Formula; Case; Functional; Remark; Energy of the transition state relative to the neutral dangling bond alone, H2 in the gas and a hole at the valence edge of 3C-SiC [eV]
Si dangling bond back-bonded to two C and one O near the SiO2/3C-SiC(001) interface; 0.8 Å into the 3C-SiC from interface 1, total charge +1, reaction: Si-H + H on an anion → bare Si + H2; r2SCAN; "one path at one site in one model; a higher saddle may be missing; the same calculation in HSE06 missed its lab check"; -0.21